Computed values

Compound  Case  Functional  Remark  Electron energy at the peak of the ionization cross section [eV]
gaseous SnH2  name: tin dihydride  binary-encounter-Bethe (BEB) theory on G0W0 levels//ωB97X-D3(BJ)  not checked against measurements  47
gaseous Zn(allyl)Me  name: (allyl)(methyl)zinc  binary-encounter-Bethe (BEB) theory on G0W0 levels//ωB97X-D3(BJ)  not checked against measurements  76
gaseous BMe2(OH2)  name: aquadimethylboron  binary-encounter-Bethe (BEB) theory on G0W0 levels//ωB97X-D3(BJ)  not checked against measurements  70
gaseous ZnCl(NH2)  name: amidochlorozinc  binary-encounter-Bethe (BEB) theory on G0W0 levels//ωB97X-D3(BJ)  not checked against measurements  80
gaseous Ge(OMe)4  name: tetramethoxygermane  binary-encounter-Bethe (BEB) theory on G0W0 levels//ωB97X-D3(BJ)  not checked against measurements  82
gaseous GeH3(SMe)  name: (methanethiolato)germane  binary-encounter-Bethe (BEB) theory on G0W0 levels//ωB97X-D3(BJ)  not checked against measurements  62
gaseous SiH3(OEt)  name: ethoxysilane  binary-encounter-Bethe (BEB) theory on G0W0 levels//ωB97X-D3(BJ)  not checked against measurements  74